monoclinic CoAs<sub>2</sub> (cobalt diarsenide) (space group P2<sub>1</sub>/c) | r2SCAN+rVV10 | net magnetization: 0.00 μ_B/atom
rhombohedral Sb<sub>2</sub>TeI (space group R-3m) | r2SCAN+rVV10 | net magnetization: 0.00 μ_B/atom
rhombohedral Rh<sub>3</sub>InSnSe<sub>2</sub> (space group R-3m) | DFT-r2SCAN | net magnetization: 0.00 μ_B/atom
Mn2Ru3Al6 (space group I4/mmm) | DFT-r2SCAN | net magnetization: 0.00 μ_B/atom
tetragonal Ti<sub>7</sub>V<sub>16</sub>WO<sub>32</sub> (space group I-42m) | r2SCAN+U | net magnetization: 0.00 μ_B/atom
orthorhombic CaZnO<sub>2</sub> (space group Pnma) | r2SCANh | net magnetization: 0.00 μ_B/atom
MgV4O10 (space group P-1) | r2SCAN+U | net magnetization: 0.00 μ_B/atom
triclinic Nd<sub>4</sub>V<sub>5</sub>Si<sub>4</sub>O<sub>22</sub> (space group P-1) | r2SCAN+U (remark: 4f moments left out; the magnetic order is undecided) | net magnetization: 0.26 μ_B/atom
La7Bi3N2 (space group I4/mmm) | r2SCAN+rVV10 | net magnetization: 0.00 μ_B/atom
orthorhombic Hf<sub>2</sub>Ni<sub>2</sub>Hg (space group Cmmm) | DFT-r2SCAN | net magnetization: 0.00 μ_B/atom
cubic Ac<sub>2</sub>ZnIn (space group Fm-3m) | DFT-r2SCAN (remark: the magnetic order is undecided) | net magnetization: 0.10 μ_B/atom
ScZr3 (space group P63/mmc) | r2SCAN+rVV10 | net magnetization: 0.00 μ_B/atom
orthorhombic Mn<sub>3</sub>Co<sub>2</sub>RhAs<sub>3</sub> (space group Amm2) | DFT-r2SCAN | net magnetization: 1.08 μ_B/atom
cubic Ti<sub>6</sub>Ni<sub>16</sub>Si<sub>7</sub> (space group Fm-3m) | DFT-PBEsol | net magnetization: 0.00 μ_B/atom
tetragonal CuCd<sub>2</sub>GaSe<sub>4</sub> (space group I-4) | r2SCAN+rVV10 | net magnetization: 0.00 μ_B/atom
monoclinic La<sub>24</sub>In<sub>7</sub>SbO<sub>48</sub> (space group Cm) | HSEsol | net magnetization: 0.00 μ_B/atom
monoclinic Cs<sub>24</sub>Pr<sub>7</sub>TiO<sub>24</sub> (space group Cm) | r2SCAN0 (remark: 4f moments left out; the magnetic order is undecided) | net magnetization: 0.02 μ_B/atom
CaSn2P2 (space group R-3m) | vdW-DF3-opt2 | net magnetization: 0.00 μ_B/atom
K2GeSe3 (space group P-1) | HSE06+D3 | net magnetization: 0.00 μ_B/atom
Ag16Sn7TcSe16S8 (space group Pm) | r2SCAN+rVV10 | net magnetization: 0.00 μ_B/atom
orthorhombic Cs<sub>2</sub>ZnSe<sub>2</sub> (space group Ibam) | r2SCAN+rVV10 | net magnetization: 0.00 μ_B/atom
tetragonal Zn<sub>2</sub>AuAlS<sub>4</sub> (space group I-42m) | r2SCAN+rVV10 | net magnetization: 0.00 μ_B/atom
trigonal Al<sub>15</sub>Ge<sub>16</sub>SbO<sub>48</sub> (space group P312) | DFT-r2SCAN | net magnetization: 0.00 μ_B/atom
monoclinic ordered Ga<sub>1.5</sub>Al<sub>0.5</sub>O<sub>3</sub> (space group Cm) | DFT-HSE06 | net magnetization: 0.00 μ_B/atom